DFT results

Crystal & Case & Functional & Remark & Fractional surface coverage by the molecules' van der Waals spheres & Maximum pinhole diameter [angstrom] & Mean molecular height above the surface, measured to the topmost atom [angstrom] \\
\hline
amorphous Al$_{2}$O$_{3}$ with 7.2 OH per 100 Å² of surface & inhibitor layer of pivalic acid (bound by tBuCOOH + OH* → C5H9O2* + H2O), 1.11 nm² slab cell, inhibitor loading 0.9 molecules/nm² & r2SCAN+rVV10 & one patch of a glass that a learned potential made; the slab has a lower form & 0.27 & 8.4 & 3.3 \\
bare Mo(110) & inhibitor layer of benzaldehyde (bound by benzaldehyde → C7H5O* + ½ H2), 1.54 nm² cell, 0.7 molecules per nm² & r2SCAN+rVV10 & - & 0.27 & 8.3 & 2.8 \\
bare (0001) face of ruthenium & inhibitor layer of aniline (bound by aniline → C6H6N* + ½ H2), 1.57 nm² slab cell, inhibitor loading 0.6 molecules/nm² & r2SCAN+rVV10 & - & 0.25 & 8.2 & 2.6 \\
methylated amorphous SiO2 (a model of SiOCH), with 2.8 Si-CH3 and 1.4 OH per nm² & full inhibitor layer of butyl(dimethylamino)dimethylsilane (bound by SiMe2(nBu)(NMe2) + H* → SiC6H15* + C2H7N), 1.45 nm² cell, 0.7 molecules per nm² & r2SCAN+rVV10 & another form might fill its gaps; one patch of a glass that a learned potential made; the slab may have a lower form & 0.32 & 7.3 & 3.4 \\
bare (110) face of tungsten & inhibitor layer of isopropanol (bound by iPrOH → C3H7O* + ½ H2), 1.48 nm² slab cell, inhibitor loading 0.7 molecules/nm² & r2SCAN+rVV10 & - & 0.16 & 9.2 & 4.5 \\
amorphous HfO2 with 6.7 OH per nm² & inhibitor layer of trichloro(propyl)silane (bound by Si(nPr)Cl3 + H* → SiC3H7Cl2* + HCl), 1.19 nm² cell, 0.8 molecules per nm² & r2SCAN+rVV10 & one patch of a glass that a learned potential made & 0.33 & 7.6 & 3.4 \\
amorphous Si$_{3}$N$_{4}$ surface with 4.3 NH$_{2}$ nm⁻² and 4.3 NH nm⁻² & inhibitor layer of hexanethiol (bound by HexSH → C6H13S* + H*, opening a bond of the surface), 1.16 nm² slab cell, inhibitor loading 0.9 molecules/nm² & r2SCAN+rVV10 & one patch of a glass that a learned potential made; sensitive to the site; the slab has a lower form; this layer may not form & 0.44 & 5.6 & 3.8 \\
bare (111) face of copper & inhibitor layer of chlorotrimethylsilane (bound by SiMe3Cl → SiC3H9* + Cl*), 1.48 nm² slab cell, inhibitor loading 0.7 molecules/nm² & r2SCAN+rVV10 & this layer may not form & 0.29 & 6.8 & 4.1 \\